Within r2SCAN, Co₂SbAs (space group #59) is found to have a stiffness coefficient c11 of 208 GPa, a stiffness coefficient c12 of 78.4 GPa, a stiffness coefficient c13 of 77.6 GPa, a stiffness coefficient c22 of 246 GPa, a stiffness coefficient c23 of 80.2 GPa and a stiffness coefficient c33 of 207 GPa.

FePd8Cu2 (space group C2/m) was studied in r2SCAN, where its stiffness coefficient c44 equals 85.3 GPa, its stiffness coefficient c55 equals 37.3 GPa, its stiffness coefficient c66 equals 86.7 GPa, its stiffness coefficient c15 equals -24.3 GPa, its stiffness coefficient c25 equals 5.1 GPa and its stiffness coefficient c35 equals 18.3 GPa.

Within r2SCAN, Ta₄BS₅ (space group #12) is found to have a stiffness coefficient c44 of 67.3 GPa, a stiffness coefficient c55 of 49.5 GPa, a stiffness coefficient c66 of 59.8 GPa, a stiffness coefficient c15 of 8.9 GPa, a stiffness coefficient c25 of -13.3 GPa and a stiffness coefficient c35 of -19.4 GPa.

Within r²SCAN+rVV10, BaN (space group #12) is found to have a stiffness coefficient c11 of 68.1 GPa, a stiffness coefficient c12 of 21.8 GPa, a stiffness coefficient c13 of 15.4 GPa, a stiffness coefficient c22 of 67.9 GPa, a stiffness coefficient c23 of 23.3 GPa and a stiffness coefficient c33 of 59.0 GPa.

Within r²SCAN+U, triplite Mn₂PO₄F is found to have a stiffness coefficient c11 of 169 GPa, a stiffness coefficient c12 of 79.1 GPa, a stiffness coefficient c13 of 88.3 GPa, a stiffness coefficient c22 of 188 GPa, a stiffness coefficient c23 of 69.2 GPa and a stiffness coefficient c33 of 173 GPa.

In₃Bi₂S₇ (space group #36) was studied in r²SCAN+rVV10, where its stiffness coefficient c44 equals 19.8 GPa, its stiffness coefficient c55 equals 10.7 GPa and its stiffness coefficient c66 equals 18.2 GPa.

CoSb₃ skutterudite was studied in r2SCAN, where its stiffness coefficient c11 equals 201 GPa, its stiffness coefficient c12 equals 37.9 GPa and its stiffness coefficient c44 equals 57.3 GPa.

CsKNiC₄N₄ (space group #15) was studied in r2SCAN, where its stiffness coefficient c46 equals -0.4 GPa.